Calculated properties

Compound  Symmetry  Case  Theory  Remark  Result
hydroxylated (0001) slab of wurtzite ZnO (bridging OH: 5.6 nm⁻²)  -  surface O atom (bonded to H and 2 Zn; accepting an H bond from O; 0.2 Å above the adsorbate-free surface's top heavy atom) beside intact adsorbed ClF3, coverage 0.92 per nm²  r²SCAN on r²SCAN+rVV10 geometries  the slab has an unscreened polarization field; partly dissociated, with a bond stretched by over 18%; at best metastable, as a reacted form is lower; a bond of the surface opens  Bader charge of O (ground state) -1.27 e; Bader charge of O (with the core hole, counting its charge) -0.85 e
SiH2CH3 adsorbed on Ni/Si-terminated NiSi(010) (axes b < a < c)  -  -  rev-vdW-DF2  a bond is so stretched that an adsorbate may be little more than its pieces; some starts fell apart, so it may be short-lived  net Bader charge on the adsorbate -0.32 e; work function change on adsorption (one adsorbate per 1.16 nm²) -0.54 eV; highest harmonic wavenumber of the adsorbate 3036 cm-1
HfZrO4  Cmmm  platinum in an interstitial position (Pt_i)  HSE06 hybrid DFT  a further charge may be stable; a lower state may be missing; this method missed its lab check  highest stable charge 4 e
W on Hf's site near the interface of amorphous HfO2 on monolayer WS2  -  2.2 Å into the amorphous HfO2 from interface 1, at a site bonded to 7 O  HSE06+D3(BJ)  one site in one model; one charge is only metastable; the defect moves or rebonds away from this site; not converged with the cell's size; its depth differs with its charge; this method missed its lab check; includes rebonding  mass-weighted displacement ΔQ between the charge states (+1/-1) 25.8 amu^½ Å
non-crystalline Ga-Zn oxide of metal composition Ga:Zn = 1:5  -  Zn atom (bonded to 4 O; 3.75 Å from the defect) at interstitial H (charge -1; as H on metal; nearest metals Zn at 1.8 Å, Zn at 1.8 Å, Zn at 2.6 Å, Zn at 2.8 Å and Zn at 2.8 Å)  r2SCAN meta-GGA  not checked against measurements; a learned potential made the glass; usually not the lowest form at this charge; without the cell's charged background, about 0.2 eV higher per unit of positive charge; with the core hole its sign may differ  initial-state Zn 1s binding-energy shift (relative to its element's mean in the defect-free film) -0.26 eV; initial-state Zn 1s binding-energy shift (relative to the same atom without the defect) 0.01 eV
β-Si3N4 (0001) with surface densities of 6.0 nm⁻² for OH and 6.0 nm⁻² for NH  -  surface N atom (bonded to 2 H and 2 Si; donating 2 H bonds to O; 1.3 Å below the adsorbate-free surface's top heavy atom) beside intact adsorbed Si2Cl6, coverage 0.67 per nm²  r²SCAN+rVV10  the surface is metastable, as it has a lower form; partly dissociated, with a bond stretched by over 18%; a bond of the surface opens  bond length N-H 1.03 Å; bond length N-Si 1.85 Å; shortest hydrogen-bond length from H to its acceptor (donated to O) 1.93 Å
TiAl3  I4/mmm  osmium diffusing by the vacancy mechanism, starting from Os on Al's site and a vacancy of Al, whose lowest pair has Os moved to Ti's site  PBEsol on r²SCAN geometries  not checked against measurements; activation energies built on it missed their lab check  migration barrier (within the (001) plane) 1.49 eV; upper bound on the migration barrier (in all three dimensions) 1.91 eV; top of the highest hop in which the guest moves (above the lowest guest-vacancy pair) 1.49 eV
diamond cubic Si  -  zinc-copper pair (Zn_Si–Cu_i), net spin 1 μB at charge 0 and 0 μB at charge -1  HISS  from an extrapolated curve; such barriers missed their lab check, and real ones can be far lower  classical capture barrier from the configuration-coordinate curves (hole capture at charge -1) 0.40 eV
amorphous Ga-Zn oxide (Ga:Zn = 2:1)  -  Ga atom (bonded to 4 O; 2.75 Å from the defect) at interstitial H (charge -1; as a hydroxyl; nearest metals Ga at 2.4 Å, Zn at 2.5 Å, Ga at 2.7 Å, Zn at 2.8 Å and Ga at 2.9 Å)  HSE06 on r²SCAN geometries  such values missed their lab check; a learned potential made the glass; metals trap two of the electrons; includes a lasting rearrangement of the glass  quadrupole coupling C_Q of ⁷¹Ga 17.8 MHz
zinc-blende GaAs  F-43m  As on Ga's site next to Te on As's site, in its lowest form at each charge  r2SCAN meta-GGA  -  relaxation volume (charge 0) 19.5 Å³; slope of the formation energy with tensile biaxial strain in the (001) plane (charge 0) -101 meV/%; slope of the formation energy with tensile strain under uniaxial stress along [110] (charge 0, minimum over orientations) -51 meV/%; slope of the formation energy with tensile strain under uniaxial stress along [110] (charge 0, maximum over orientations) -48 meV/%
the reaction Al(C2H5)2(acac)* → Al(C2H5)(acac)* + C2H5* on Al-terminated NiAl(100)  -  acac: acetylacetonate  r²SCAN+rVV10//rev-vdW-DF2  this method puts whole depositions too far uphill  reaction energy (each species adsorbed separately) -0.75 eV
HNMe2 adsorbed on AlN(10-10), with one OH on each top Al and one H on each top N  -  coverage 1.08 per nm², intact  r²SCAN+rVV10  not checked against measurements; the surface is metastable, as it has a lower form  adsorption energy (negative if bound) -0.65 eV
bare m-HfO2(-111) surface  -  O atom (in C11H10Co2O5; bonded to C, and to Hf of the surface; one of 2 alike) of the adsorbed product of the step CCTBA → CO* + C11H10Co2O5* (CCTBA dissociates at its Co-C bond), coverage 0.76 per nm²  HSE06 ΔSCF on r²SCAN+rVV10 geometries  not checked against measurements; the product may have lower forms; less sure, as electrons probably drifted into a level that the hole pulls down  core-level O 1s binding-energy shift (relative to O bonded to C in gaseous CCTBA) -0.63 eV
dangling bond on an N atom bonded to two Ga and one Al, near SiO2/polar-Al0.25Ga0.75N interfaces  -  0.8 Å into the Al0.25Ga0.75N from interface 2, the N face, (000-1), of Al0.25Ga0.75N against SiO2, total charge 0, reaction: N• + H2 → N-H + H  r2SCAN meta-GGA  one path at one site in one model; the top is that of the reactants' approach, before the bond breaks; not checked against measurements  energy of the transition state relative to the neutral dangling bond alone and H2 in the gas 0.56 eV
fourth transition state (TS4) of H3PO4 attack on the Si-O bond of the SiO2 model cluster SiF3-OSi(OH)3 in water  -  1 further explicit water, etchant at 1 mol/L, associative path; at this point: Si-O breaks  B3LYP-D4/C-PCM  -  Si-O distance (bond to the leaving group) 3.210 Å; magnitude of the imaginary frequency 44 cm-1
diffusion of the Si self-interstitial along the coincidence interface of tetragonal MoSi2(110) with Ta-terminated WC-type TaN(0001)  -  matched at 4:9 surface cells, rotated by 0.1°, TaN strained by 2.8% and 2.5%  r2SCAN meta-GGA  this method missed its lab check; an idealized interface  migration barrier (along [-111]) 1.00 eV; migration barrier (in the plane, perpendicular to [-111]) 1.00 eV; migration barrier in the easiest direction minus the bulk's 0.58 eV; migration barrier in the easiest direction minus the bulk's, plus the segregation energy -1.36 eV